First-principles data

intermetallic CaLaZn₃In [P3m1]
functional: hybrid DFT (HSE06)
electronic DOS in a window of about ±0.2 eV centered on the Fermi energy: 0.511 states/eV per atom
VRH shear modulus G: 25.84 GPa
Hill Young's modulus EH: 64.70 GPa
elastic tensor component C11: 96.28 GPa
elastic tensor component C12: 17.05 GPa
elastic tensor component C13: 32.71 GPa

MgRb₂SiS₄ [I4̄2m]
functional: DFT (PBEsol)
static dielectric constant: 7.4

strontium platinum tungsten oxide SrPtWO₆ [P312]
functional: mBJ
harmonic average of the effective mass of holes over crystal directions: 2.046 mₑ

intermetallic VIr₂Rh [P4/mmm], biaxially strained by +2% in the (110) plane
functional: BEEF-vdW
minimum optical phonon frequency ω_min at the Γ point (imaginary modes negative): 82.88 cm⁻¹